DFT results

amorphous In-Ga-Zn oxide (In:Ga:Zn = 1:1:2), O atom (bonded to 2 In and 1 Zn; 2.87 Å from the defect) at interstitial H (charge -1; as a hydroxyl; nearest metals Ga at 2.5 Å, In at 2.7 Å, Ga at 2.8 Å, In at 3.0 Å and Zn at 3.1 Å) by r2SCAN (remark: not checked against measurements; a learned potential made the glass; the structure isn't a minimum in HSE06; metals trap two of the electrons, and in HSE06 such forms are almost never as stable as charge +1; includes a lasting rearrangement of the glass; without the cell's charged background, about 0.2 eV higher per unit of positive charge; with the core hole its sign may differ) -> initial-state oxygen 1s core-electron binding energy minus its mean value in the film without defects -0.10 eV, initial-state ΔBE(O 1s) vs. the same atom without the defect 0.38 eV